First-principles data

Task: estimate the scalar-relativistic ωB97M-V result for an isolated neutral Sc–Ta atom pair (lowest unrestricted SCF solution located) (remark: unlike r2SCAN's).
Answer: net number of unpaired spins at a separation of 1.3 Å 2, net number of unpaired spins at a separation of 1.4 Å 2, net number of unpaired spins at a separation of 1.5 Å 2 and net number of unpaired spins at a separation of 1.6 Å 2

Task: estimate the scalar-relativistic CCSD(T) result for an isolated neutral He–Ca atom pair (lowest unrestricted SCF solution located) (remark: unlike r2SCAN's).
Answer: net number of unpaired spins at a separation of 0.15 Å 0.00, net number of unpaired spins at a separation of 0.45 Å 0.00 and net number of unpaired spins at a separation of 0.5 Å 0.00

Task: estimate the scalar-relativistic r2SCAN result for an isolated pair of neutral Be and Se atoms (lowest electronic state found, spin-unrestricted).
Answer: net number of unpaired spins at a separation of 1.5 Å 0.00 and net number of unpaired spins at a separation of 1.6 Å 0.00

Task: estimate the scalar-relativistic MP2 result for an isolated neutral Si–V atom pair (lowest unrestricted SCF solution located) (remark: unlike r2SCAN's).
Answer: net number of unpaired spins at a separation of 1.3 Å 1 and net number of unpaired spins at a separation of 1.5 Å 1

Q: What does scalar-relativistic CCSD(T) give for an isolated neutral Ni–Zr atom pair (lowest unrestricted SCF solution located) (remark: less sure, as one determinant describes the pair poorly; unlike r2SCAN's)?
A: The net number of unpaired spins at a separation of 2 Å is 0.00.

Q: What does scalar-relativistic r2SCAN give for an isolated pair of neutral S and Te atoms (lowest electronic state found, spin-unrestricted)?
A: The net number of unpaired spins at a separation of 1.4 Å is 2, the net number of unpaired spins at a separation of 1.5 Å is 2, the net number of unpaired spins at a separation of 1.6 Å is 2, the net number of unpaired spins at a separation of 1.8 Å is 2, the net number of unpaired spins at a separation of 2 Å is 2 and the net number of unpaired spins at a separation of 2.2 Å is 2.

Q: What does scalar-relativistic r2SCAN give for an isolated neutral Kr–Sn atom pair (lowest unrestricted SCF solution located)?
A: The net number of unpaired spins at a separation of 2.2 Å is 2, the net number of unpaired spins at a separation of 2.4 Å is 2, the net number of unpaired spins at a separation of 2.6 Å is 2, the net number of unpaired spins at a separation of 2.8 Å is 2, the net number of unpaired spins at a separation of 3 Å is 2 and the net number of unpaired spins at a separation of 3.25 Å is 2.

Q: What does scalar-relativistic Hartree-Fock give for an isolated neutral Cr–Pb atom pair (lowest unrestricted SCF solution located) (remark: unlike r2SCAN's)?
A: The net number of unpaired spins at a separation of 1.1 Å is 6, the net number of unpaired spins at a separation of 1.2 Å is 6, the net number of unpaired spins at a separation of 1.3 Å is 8, the net number of unpaired spins at a separation of 1.4 Å is 8, the net number of unpaired spins at a separation of 2 Å is 8 and the net number of unpaired spins at a separation of 2.2 Å is 8.

Q: What does scalar-relativistic LDA give for an isolated neutral Ar–Pt atom pair (lowest unrestricted SCF solution located) (remark: unlike r2SCAN's)?
A: The net number of unpaired spins at a separation of 2.4 Å is 0.00 and the net number of unpaired spins at a separation of 2.6 Å is 0.00.

Task: estimate the scalar-relativistic ωB97M-V result for an isolated neutral Ar–Zr atom pair (lowest unrestricted SCF solution located) (remark: unlike r2SCAN's).
Answer: net number of unpaired spins at a separation of 2.4 Å 2, net number of unpaired spins at a separation of 2.6 Å 2, net number of unpaired spins at a separation of 2.8 Å 2 and net number of unpaired spins at a separation of 3 Å 2

Task: estimate the scalar-relativistic r2SCAN result for an isolated neutral Ar–Cr atom pair (lowest unrestricted SCF solution located).
Answer: net number of unpaired spins at a separation of 3 Å 6

Task: estimate the scalar-relativistic PBE0 result for an isolated pair of neutral Rh and Ta atoms (lowest electronic state found, spin-unrestricted) (remark: unlike r2SCAN's).
Answer: net number of unpaired spins at a separation of 0.35 Å 0.00, net number of unpaired spins at a separation of 0.6 Å 2 and net number of unpaired spins at a separation of 1.2 Å 2

Q: What does scalar-relativistic PBE0 give for an isolated neutral Cu–Bi atom pair (lowest unrestricted SCF solution located) (remark: unlike r2SCAN's)?
A: The net number of unpaired spins at a separation of 0.35 Å is 4.

Task: estimate the scalar-relativistic LDA result for an isolated neutral Ar–Pb atom pair (lowest unrestricted SCF solution located) (remark: unlike r2SCAN's).
Answer: net number of unpaired spins at a separation of 0.5 Å 2 and net number of unpaired spins at a separation of 0.6 Å 2

Task: estimate the scalar-relativistic Hartree-Fock result for an isolated neutral Be–Zn atom pair (lowest unrestricted SCF solution located) (remark: unlike r2SCAN's).
Answer: net number of unpaired spins at a separation of 1.8 Å 2

Q: What does scalar-relativistic r2SCAN give for an isolated neutral Ru–Xe atom pair (lowest unrestricted SCF solution located)?
A: The net number of unpaired spins at a separation of 2.8 Å is 4, the net number of unpaired spins at a separation of 3 Å is 4 and the net number of unpaired spins at a separation of 3.25 Å is 4.